{"formula": "Dy5Ni2Bi", "sg": "I4/mcm, #140", "xc": "PBE", "volume [Å³ per atom]": 25.0}